compound & space group & case & functional & energy of cleavage [J m⁻²] \\
\hline
PbSnTe2 & Amm2 & sheet, 1 layer & rev-vdW-DF2 & 0.4 \\